Simulation summary

[r²SCAN+rVV10] Ir(111)-(2×2) with 0.25 ML of O in fcc sites, C atom (in CO; bonded to O, and to Ir of the surface) of reacted COS (split into CO (on Ir) and S (on Ir)), adsorbate coverage of 0.98 per nm² (remark: other products may be lower): length of the C–O bond = 1.15 Å, d(C–Ir_surf) = 1.84 Å, z − z(top heavy atom of the adsorbate-free surface) = 0.8 Å
[detailed balance with unit sticking on r²SCAN+rVV10//rev-vdW-DF2] cyclo[CH(SiI3)CHCHCHCH] adsorbate on the Si-terminated (111) surface of NiSi2 (remark: the same calculation in rev-vdW-DF2 missed its lab check on binding energies): log10 k_des (s⁻¹) at 200 °C = 1.0, log10 k_des (s⁻¹) at 300 °C = 4.3, log10 k_des (s⁻¹) at 400 °C = 6.6
[r²SCAN+rVV10] HCl adsorbed on hydroxylated α-Al2O3(0001), with 5.1 terminal OH and 5.1 bridging OH per nm², coverage 0.73 per nm², intact (remark: at best metastable, as a reacted form is lower in r2SCAN+rVV10): Bader charge on the adsorbate (net, positive for electron loss) = 0.00 e, E_vac(after adsorption) − E_vac(before adsorption) = -0.06 eV
[HSE06] Si, point defect Ta(Si), defect charge +1, Ta relaxes away from the ideal site (remark: from a small supercell, whose images affect the defect strongly): on-site force constant of Ta along the softest direction = 6.9 eV/Å², middle eigenvalue of the on-site force-constant matrix of Ta = 19.8 eV/Å², on-site force constant of Ta along the stiffest direction = 19.8 eV/Å²
[r²SCAN on r²SCAN+rVV10 geometries] CH2-bridged OSG (SiCOH) with CH2 at 25% of the bridging sites (modeled as Si32C16O48H32), reaction Si-O + HBr → Si-Br + H-O of one molecule with one Si-O bond, lowest obtained in a survey of bonds of the same type (remark: the same calculation in r2SCAN+rVV10 missed its lab check on reaction energies; the glass is a bond-switching model): net reaction energy E_rxn (reference: molecule in vacuum and empty glass matrix, negative values favorable) = 0.26 eV
[r2SCAN] InGaZnO4 in a low-density amorphous state at 5.24 g/cm³, 12 O atoms (those within 4 Å of the defect) at an O vacancy (charge +2; the missing O was bonded to 1 In, 2 Ga and 1 Zn; nearest metals Ga at 1.9 Å, Ga at 2.0 Å, Zn at 2.1 Å, In at 2.5 Å and Zn at 3.7 Å) (remark: not checked against measurements; a learned potential made the glass; includes a lasting rearrangement of the glass; without the cell's charged background, about 0.2 eV higher per unit of positive charge): mean O 1s binding energy shift in the initial-state approximation, relative to the same atoms without the defect = 0.25 eV
[RPBE on r²SCAN geometries] Mo in Im-3m, No. 229, substitutional Te solute on the Mo site at a coherent (112) twin boundary (remark: not checked against measurements): E_seg at the site nearest the fault plane, negative for binding = -0.342 eV, segregation energy at the lowest-energy site near the fault (negative = bound) = -0.371 eV
[r²SCAN with semicore states] amorphous In-Ga-Zn oxide (In:Ga:Zn = 4:1:1), In atom (bonded to 4 O at 2.02 to 2.09 Å), defect-free, quenched sample 4 (remark: such values missed their lab check, which had only other elements; a learned potential made the glass): ¹¹⁵In quadrupolar coupling constant C_Q = -160 MHz
[rev-vdW-DF2] CH3CH2NHCH3_ads on ruthenium (10-15) (remark: this method missed its lab check): adsorption energy E_ads (negative = bound) = -1.77 eV, energy of formation from CH4(g), NH3(g) and H2(g) = 0.67 eV
[B2GP-PLYP-D3(BJ)//ωB97X-D3(BJ)] the gas-phase dissociative electron attachment e⁻ + VCl3(NMe2) → VCl2(NMe2) + Cl⁻ (remark: not checked against measurements; spin-contaminated): E_th (thermochemical, 0 K) = -0.61 eV
[HSE06-D3//r²SCAN+rVV10] Ta(NMe2)5 adsorbed on α-cristobalite SiO2(101) with 2.4 OSiMe3 and 2.4 OH per nm², coverage 0.61 per nm², intact (remark: not checked against measurements; one of several forms of this termination): adsorption energy (negative if bound) = -0.75 eV
[ωB97M-V/SMD//B3LYP-D4] third transition state in the aqueous cleavage of the Si-Si bond of SiH(GeH3)(SiH3)-SiH3 (a cluster model of SiGe) by F⁻, 3 further explicit waters, etchant at 1 mol/L, associative path; at this point: Si-O forms and H transfer: IAO partial charge of the central Si = 0.77 e, net atomic charge of the leaving Si from IAO population analysis = -0.07 e, Si-O Wiberg bond order (forming bond) = 0.28